DFT results

compound; space group; case; theory; remark; result
Si2Cl6/AlN(0001) with NH2 and NH3 on the top-layer Al atoms in a 3:1 ratio; -; coverage 1.00 per nm², intact; r2SCAN+rVV10; "not checked against measurements; the slab has an unscreened polarization field; at best metastable, as a reacted form is lower in r2SCAN+rVV10"; adsorption energy (negative if bound) -0.53 eV
gas-phase dissociation (SiMeCl2)2 → SiMeCl2 + SiMeCl2; -; parent molecule: 1,1,2,2-tetrachloro-1,2-dimethyldisilane; CCSD(T)//ωB97X-D3(BJ); not checked against measurements; bond dissociation energy at 0 K 3.43 eV
electron-induced dipolar dissociation of gaseous WSCl3 into Cl⁻ and WSCl2⁺; -; -; CCSD(T)//ωB97X-D3(BJ); "not checked against measurements; some of this molecule's thresholds have a large triples correction"; thermochemical threshold energy at 0 K 8.49 eV
GaN; -; Ga-site Co, net spin 4 μB at charge 0 and 3 μB at charge -1; DD-r2SCAN; such values missed their lab check; "vertical emission energy if radiative (electron capture at charge 0) 1.49 eV; vertical photoionization energy (electron release from charge -1) 2.54 eV; vertical emission energy if radiative (hole capture at charge -1) 1.15 eV; vertical photoionization energy (hole release from charge 0) 2.20 eV"
baddeleyite (ZrO2); -; Zr-site Al, charge -1; r²SCAN; -; displacement of Al from the lattice site 0.26 Å
a-Ga-Zn-O (cation ratio Ga:Zn = 1:1); -; "O atom (bonded to 2 Ga and 1 Zn; 3.45 Å from the defect) at an O vacancy (charge 0; the missing O was bonded to 1 Ga and 2 Zn; nearest metals Ga at 1.4 Å, Zn at 1.6 Å, Zn at 2.2 Å, Ga at 3.1 Å and Ga at 3.5 Å)"; r²SCAN; "such values missed their lab check; a learned potential made the glass; the sign means little, as η is near 1"; "quadrupole coupling C_Q of ¹⁷O 4.94 MHz; field-gradient asymmetry η 0.90"
gas-phase dissociation Ga(acac)3 → Ga(acac)2 + acac; -; acac: acetylacetonato; B2GP-PLYP-D3(BJ)//ωB97X-D3(BJ); not checked against measurements; bond dissociation energy at 0 K 4.44 eV
amorphous InGaZnO4; -; "In atom (bonded to 6 O; 3.64 Å from the defect) at interstitial H (charge -1; as H on metal; nearest metals Zn at 1.6 Å, Zn at 1.8 Å, In at 2.7 Å, In at 2.7 Å and Zn at 3.2 Å)"; LAK on r2SCAN geometries; "such values missed their lab check, which had only other elements; a learned potential made the glass; usually not the lowest form at this charge; includes a lasting rearrangement of the glass; the sign means little, as η is near 1"; quadrupole coupling C_Q of ¹¹⁵In 267 MHz
initially bare rutile SnO2(110) surface at HCl coverage of 7.0 nm⁻²; -; removal of one surface atom as SnCl4(g), 1.29 nm² cell; RPBE//r2SCAN+rVV10; "not checked against measurements; a rebuilt layer, which a real surface needn't reach; an upper bound; sensitive to the slab's thickness"; removal energy (at the easiest site found, with any ligands taken from the surface) 0.51 eV
gaseous RuCl2⁺; -; cation of: ruthenium dichloride; ωB97M-V//ωB97X-D3(BJ); -; ground-state spin multiplicity 4
O on Se's site in free-standing monolayer InSe; -; -; r2SCAN+rVV10; not checked against measurements; formation energy when neutral (from O2 gas and solid Se) -1.07 eV
the gas-phase dissociative electron attachment e⁻ + AsMe2(iPr) → AsMe2⁻ + iPr; -; -; B2GP-PLYP-D3(BJ)//ωB97X-D3(BJ); not checked against measurements; thermochemical threshold energy at 0 K 1.90 eV
diamond cubic Si; Fd-3m; Re on Si's site, net spin 1 μB at charge 0 and 0 μB at charge -1; r²SCAN; "from an extrapolated curve; such barriers missed their lab check, and real ones can be far lower"; classical capture barrier from the configuration-coordinate curves (hole capture at charge -1) 0.17 eV
a-Ga-Zn-O (cation ratio Ga:Zn = 1:2); -; "Zn atom (bonded to 4 O; 3.84 Å from the defect) at an O vacancy (charge +2; the missing O was bonded to 1 Ga and 2 Zn; nearest metals Zn at 2.5 Å, Zn at 2.5 Å, Ga at 2.9 Å, Ga at 3.1 Å and Ga at 3.4 Å)"; HSE06 on r2SCAN geometries; "such values missed their lab check; a learned potential made the glass; includes a lasting rearrangement of the glass"; quadrupole coupling C_Q of ⁶⁷Zn -26.8 MHz
dissociative ionization of gas-phase PdOCl by electron impact to give PdO⁺ + Cl + 2e⁻; -; -; B2GP-PLYP-D3(BJ)//ωB97X-D3(BJ); not checked against measurements; thermochemical threshold energy at 0 K 12.08 eV
adlayer of Cp on Ni-terminated δ-Ni2Si(100) (axes b < a < c); -; 1.57 nm² cell; rev-vdW-DF2; "not checked against measurements; at best metastable in rev-vdW-DF2; a forced packing, past saturation"; mean formation energy per adsorbate (5.1 per nm², against CH4(g) and H2(g)) 5.87 eV
tetragonal Ti2N; P4_2/mnm; diffusion of interstitial Ag; r²SCAN; -; "magnetic moment of Ag (at the transition state) 0.0 μB; relaxation volume (at the transition state) 15.8 Å³; shortest Ag-Ti distance (at the transition state) 2.31 Å; shortest Ag-N distance (at the transition state) 2.55 Å"
gaseous WO3; -; name: tungsten trioxide; r2SCAN-D4//ωB97X-D3(BJ); not checked against measurements; "vertical ionization energy 11.06 eV; adiabatic ionization energy 10.87 eV; vertical electron affinity 3.24 eV; adiabatic electron affinity 3.39 eV; anion vertical detachment energy 3.86 eV"
gaseous InI2; -; name: indium diiodide; ωB97X-D3(BJ); -; "Hirshfeld charge on the In atom 0.35 e; Hirshfeld charge on each I atom -0.18 e; Hirshfeld spin population on the In atom 0.57; Hirshfeld spin population on each I atom 0.21"
cubic Ir; Fm-3m; Al-O pair (Al on Ir's site and O off-centre on a vacant Ir site), 108-site supercell, 1.79 Å apart, on lattice sites 2.72 Å apart, sharing no host neighbours, O beside 2 Ir; PBEsol on rescaled r2SCAN geometries; "the same calculation in r2SCAN missed its lab check on indium's pairs in Cu and Ag; may include binding to the vacancy beside O"; binding energy (positive if they attract) 0.860 eV
an As dangling bond (backed by one As, one Ga and one In) near the interface of Al2O3 on As-terminated In0.5Ga0.5As(001); -; 1.4 Å into the In0.5Ga0.5As from interface 2, the lower As-terminated (001) face of In0.5Ga0.5As against Al2O3, total charge 0, reaction: among the atoms of As• + H2O, a step that breaks O-H and forms As-H; LC-ωPBE; "one path at one site in one model; not checked against measurements"; energy of the final state relative to the neutral dangling bond alone and H2O in the gas -1.03 eV
amorphous indium gallium zinc oxide with an atomic ratio of In:Ga:Zn = 1:3:2; -; "O atom (bonded to 1 In, 1 Ga and 2 Zn; 3.64 Å from the defect) at interstitial H (charge -1; as H on metal; nearest metals Zn at 1.6 Å, Ga at 1.8 Å, Zn at 2.8 Å, Zn at 2.9 Å and Ga at 2.9 Å)"; r²SCAN; "such values missed their lab check; a learned potential made the glass; usually not the lowest form at this charge"; "quadrupole coupling C_Q of ¹⁷O -3.89 MHz; field-gradient asymmetry η 0.89"
amorphous In-Ga-Zn oxide (In:Ga:Zn = 2:1:2); -; "O atom (bonded to 1 In, 1 Ga and 2 Zn; 3.65 Å from the defect) at interstitial H (charge -1; as a hydroxyl; nearest metals Ga at 2.5 Å, Ga at 2.6 Å, Zn at 2.7 Å, Zn at 2.7 Å and Zn at 3.0 Å)"; LAK on r2SCAN geometries; "such values missed their lab check; a learned potential made the glass; it may ionize in a larger cell; metals trap two of the electrons, and in HSE06 such forms are almost never as stable as charge +1; includes a lasting rearrangement of the glass"; quadrupole coupling C_Q of ¹⁷O 3.59 MHz
orthorhombic Rh2Si; Pnma; interstitial Rh; GGA-PBEsol; not checked against measurements; effective formation energy (stoichiometric crystal at 300 °C) 4.32 eV